Calculated properties

Compound  Symmetry  Functional  Remark  Result
CZTSe (001)  I-42m  PET-MAD, on structures that it relaxed and DFT didn't  on (001), O next to Cu, H to Se  dissociative adsorption barrier of gas-phase H2O (MLIP, on MLIP-relaxed structures) 1.55 eV; activation energy for H2O* dissociation (ML potential energies and geometries) 1.97 eV; transition-state energy for H2O dissociation (MLIP energies and geometries) 1.55 eV; co-adsorption energy of neighbouring H2O fragments from a machine-learning interatomic potential at its own optimised geometries 1.37 eV
Ti4N (201)  Cmmm  PET-MAD, on structures that it relaxed and DFT didn't  on (201), with the saddle 0.86 eV below the gas  dissociative adsorption barrier of gas-phase H2O (MLIP, on MLIP-relaxed structures) 0.00 eV
RhCu3 (112)  I4/mmm  PET-MAD, on structures that it relaxed and DFT didn't  on (112), O next to Cu, H to Rh  dissociative adsorption barrier of gas-phase H2O (MLIP, on MLIP-relaxed structures) 0.44 eV; activation energy for H2O* dissociation (ML potential energies and geometries) 0.84 eV; transition-state energy for H2O dissociation (MLIP energies and geometries) 0.44 eV
palladium (111)  Fm-3m  PET-MAD, on structures that it relaxed and DFT didn't  on (111)  dissociative adsorption barrier of gas-phase H2O (MLIP, on MLIP-relaxed structures) 0.62 eV; activation energy for H2O* dissociation (ML potential energies and geometries) 1.11 eV; transition-state energy for H2O dissociation (MLIP energies and geometries) 0.619 eV; co-adsorption energy of neighbouring H2O fragments from a machine-learning interatomic potential at its own optimised geometries 0.05 eV
Ca2Pd2Ag (001)  Immm  PET-MAD, on structures that it relaxed and DFT didn't  on (001), with the saddle 0.67 eV below the gas  dissociative adsorption barrier of gas-phase H2O (MLIP, on MLIP-relaxed structures) 0.00 eV
Mn3WO6 (01-12)  R-3  PET-MAD, on structures that it relaxed and DFT didn't  on (01−12), with the saddle 1.30 eV below the gas  dissociative adsorption barrier of gas-phase H2O (MLIP, on MLIP-relaxed structures) 0.00 eV